First-principles data

zircon (ZrSiO₄), Pd interstitial, in the most stable geometry along its diffusion pathway; r²SCAN (remark: a rival form or path lies close; not checked against measurements); relaxation volume (charge 0) 11.1 Å³
threefold-coordinated Si atom bonded to two Si and one O, close to the HfO₂/Si(001) interface, 0.4 Å into the Si from interface 1, the upper (001) face of Si against HfO2, total charge 0, reaction: Si-H + H′2 → Si-H′ + HH′; r2SCAN+rVV10 + transition-state theory with a kT/h prefactor (remark: one path at one site in one model; the same calculation in HSE06 missed its lab check); log10 of the zero-point-corrected forward rate per second (at 125 °C) -12.6; log10 of the zero-point-corrected forward rate per second (at 400 °C) -1.9
gas-phase reaction MoCp2H2 → MoCp2 + H2; ωB97M-V//PBE0-D3(BJ) (remark: not checked against measurements); Gibbs energy of reaction at 500 K and 1 bar 34 kJ/mol; Gibbs energy of reaction at 700 K and 1 bar 6 kJ/mol
bare wurtzite ZnO(10-10), O atom (in CH3O; bonded to C, and to 2 Zn of the surface) of the adsorbed product of the step MeOH → OMe* + H* (MeOH dissociates at a bond to H), coverage 0.75 per nm²; PBEsol ΔSCF on r2SCAN+rVV10 geometries (remark: not checked against measurements; the product may have lower forms); core-level O 1s binding-energy shift (relative to O bonded to H and C in gaseous MeOH) -3.00 eV
wurtzite AlN, N-N pair (Nᵢ–Nᵢ), charge +1, spin 1/2, about C1 symmetry, nucleus: Al with 5 N at 1.78 to 2.28 Å, 2.28 Å from the atom with the most spin; r2SCAN on HSE06 geometries (remark: the isotropic part lacks core polarization); isotropic ²⁷Al hyperfine coupling a 20.0 MHz; axial ²⁷Al hyperfine coupling b (A∥ = a + 2b) 1.90 MHz
RhAl [Pm3̄m], Bi-for-Al substitution; r²SCAN; Bader charge of Bi 0.44 e; magnetic moment of Bi 0 μB; relaxation volume 13.3 Å³; shortest Bi-Rh distance 2.66 Å; shortest Bi-Al distance 3.06 Å
ZnCl2 adsorbed on W(110); rev-vdW-DF2 (remark: some starts fell apart, so it may be short-lived); zero-point energy change on adsorption 0 eV; net Bader charge on the adsorbate -0.67 e; work function change on adsorption (one adsorbate per 1.14 nm²) 0.06 eV; highest harmonic wavenumber of the adsorbate 254 cm-1
pristine NiSi(010) in the Pnma setting with b as the smallest lattice parameter, F atom (in F4Ta; bonded to Ta, and to Si of the surface) of reacted TaF5 (split into F4Ta (on Si) and F (on Si)), adsorbate coverage of 0.89 per nm²; PBEsol ΔSCF on r2SCAN+rVV10 geometries (remark: not checked against measurements; the thin slab distorts; the surface is metastable, as it has a lower form; other products may be lower); core-level F 1s binding-energy shift (relative to F bonded to Ta in gaseous TaF5, a mean over 5 such atoms, after adding the adsorbate-free surface's work function) -2.01 eV
amorphous InGaZnO4, O atom (bonded to 1 In, 2 Ga and 1 Zn; 2.85 Å from the defect) at an O vacancy holding one H (charge -1; as H on metal; the missing O was bonded to 2 In, 1 Ga and 1 Zn; nearest metals In at 1.8 Å, Zn at 1.9 Å, Ga at 2.3 Å, In at 2.6 Å and Zn at 3.0 Å); HSE06 on r2SCAN geometries (remark: such values missed their lab check; a learned potential made the glass; it may ionize in a larger cell; metals trap two of the electrons, and in HSE06 such forms are almost never as stable as charge +1); quadrupole coupling C_Q of ¹⁷O -2.90 MHz
the gas-phase ligand exchange NbF5 + SiCl(CH3)3 → NbClF4 + SiF(CH3)3; ωB97X-D3(BJ); Nb-F distance (reacting bond in the first reactant) 1.87 Å; Nb-F Mayer bond order (reacting bond in the first reactant) 0.93; Hirshfeld charge on the Nb in the first reactant 1.16 e; Si-Cl distance (reacting bond in the second reactant) 2.08 Å; Si-Cl Mayer bond order (reacting bond in the second reactant) 1.09; Hirshfeld charge on the Si in the second reactant 0.39 e
non-crystalline Ga-Zn oxide of metal composition Ga:Zn = 5:1, O atom (bonded to 3 Ga; 2.59 Å from the defect) at an O vacancy holding two H (charge 0; as two H on metals; the missing O was bonded to 2 Ga and 1 Zn; nearest metals Ga at 1.7 Å, Ga at 1.9 Å, Zn at 2.0 Å, Ga at 3.0 Å and Ga at 3.2 Å); r²SCAN (remark: not checked against measurements; a learned potential made the glass; with the core hole its sign may differ); initial-state O 1s binding-energy shift (relative to its element's mean in the defect-free film) 0.41 eV; initial-state O 1s binding-energy shift (relative to the same atom without the defect) -0.20 eV
HCOOH* decomposition to HCOO* + H* over Ru(101̄5) in the presence of coadsorbed ethylcyclopentadienyl (EtCp) at 1.8 nm⁻², periodic surface cell of 1.69 square nanometres; RPBE//rev-vdW-DF2; reverse activation barrier from the separately adsorbed products 1.51 eV
interstitial C in a heterostructure of monoclinic HfO₂(010) between TiN(001) electrodes carrying 3.7 extra O per square nanometre, at interface 1, within the outer electrode plane, coverage 9.4×10¹³ cm⁻²; r²SCAN (remark: one site in one model); length of the C atom's shortest bond, to N 1.330 Å; Bader charge of the C atom -0.67 e
hydroxylated anatase TiO₂(001) slab with 4.7 terminally bound OH per nm² of surface, N atom (bonded to 2 C and Si) of intact adsorbed SiMe2(NMe2)2, adsorbate coverage of 0.78 per nm²; PBEsol ΔSCF on r2SCAN+rVV10 geometries (remark: its lab check passed, but had no case like this; the real surface's full reconstruction is left out; at best metastable, as a reacted form is lower); core-level N 1s binding energy (from the vacuum level of the adsorbate-free surface, calibrated to one measured line) 404.03 eV
aqueous HO₂⁻ oxidizing the Si-Si bond of the silicon model cluster Si(OH)₃-Si(OH)₃, with 3 extra water molecules treated explicitly, 1 mol L⁻¹ etchant, oxidation via a multistep mechanism; LC-ωPBE-D3(BJ)/SMD//B3LYP-D4 (remark: this method missed its lab check); Gibbs energy of the reactant complex relative to the separated reactants (25 °C) -9.2 kJ/mol; Gibbs energy of the first transition state relative to the separated reactants (Si-O forms and H transfer, 25 °C) 12.2 kJ/mol; Gibbs energy of the intermediate relative to the separated reactants (with the bond whole, 25 °C) -0.3 kJ/mol; Gibbs energy of the second transition state relative to the separated reactants (Si-O forms, Si-Si breaks, O-O breaks and 2 H transfers, 25 °C) 34.5 kJ/mol; Gibbs energy of the product complex relative to the separated reactants (25 °C) -608.5 kJ/mol
Ge(001)-(2×1) slab with the remaining surface sites passivated by hydrogen, band of the wag of H bonded to B and Ge (mixed with the rock of BH2 bonded to two Ge; twist of BH2 bonded to two Ge; one mode per cell) at the reacting site after the step B2H6(g) → BH3* + BH3(g) (at the two atoms of one dimer (bare Ge and bare Ge)), slab model with a cell area of 2.6 nm²; r2SCAN+rVV10 (remark: the product may have lower forms); share of the named motion in the band 53 %